First-principles data

VSi2 (Fddd)
functional: hybrid DFT (HSE06)
remark: doubtful: it includes the strain energy of another functional's geometry
energy of formation: -0.51 eV per atom
experiment: VSi2 (P6222): formation enthalpy -122 kJ/mol (298 K, Knudsen effusion mass spectrometry)

HfTaNbRu3 (P4mm)
functional: DFT (r2SCAN)
energy of formation: -0.47 eV per atom

triclinic C2N2Se2Sn (P-1)
functional: r2SCAN+rVV10
energy of formation: 0.23 eV per atom

orthorhombic Cu2HgPbSe2Te2 (Fmm2)
functional: DFT (r2SCAN)
energy of formation: -0.20 eV per atom